DFT (r2SCAN) run on Mg₂CrRh₅B₂ [No. 127], neutral Rh vacancy (V_Rh), site 8j at 0.07 0.22 0.5, Rh-rich finished: formation energy before relaxation = 2.69 eV, net magnetic moment change Δμ = 0.0 Bohr magnetons
DFT (r2SCAN) run on RbCu4Se3 [P4/mmm], neutral Se vacancy, site 1b at 0 0 0.5, Se-rich finished: formation energy before relaxation = 2.78 eV, net magnetic moment change Δμ = 0.0 Bohr magnetons